Calculated properties

DFT (PBEsol) gives the band of the antisymmetric C-H stretch of CH3 bonded to Si (6 modes per cell) at the reacting site before the step O-SiMe3* + [AlMe2(OiPr)]2 → O-Al2Me3(OiPr)2* + SiMe4 (earlier: SiMe3(NMe2) binds at O-H and loses NMe2 as HNMe2) on α-cristobalite SiO2(101) slab bearing 4.9 single silanols (≡Si-OH) per square nanometer of surface (in-plane cell area of 1.6 nm²) (remark: not checked against measurements) an infrared intensity (per cell, field normal to the surface) of 7.8 km/mol.
HSE06 on r2SCAN geometries gives an O atom (neighbours Ga at 1.87 Å (which has 3 O), Ga at 1.94 Å (3 O), Zn at 2.21 Å (4 O), In at 2.34 Å (5 O); 2.79 Å from the defect) at an O vacancy holding one H (charge 0; as H on metal; the missing O was bonded to 1 In and 2 Ga; nearest metals Ga at 1.8 Å, Ga at 2.2 Å, In at 2.4 Å, In at 3.2 Å and In at 3.7 Å) in a-InGaZnO4 model prepared by cooling at 3 K/ps (remark: not checked against measurements; a learned potential made the glass; it may ionize in a larger cell; this form is never the stable one in HSE06) an isotropic ¹⁷O hyperfine coupling of -76.7 MHz, a principal ¹⁷O hyperfine value (smallest in size) of -67.4 MHz, a principal ¹⁷O hyperfine value (middle in size) of -68.1 MHz and a principal ¹⁷O hyperfine value (largest in size) of -94.5 MHz.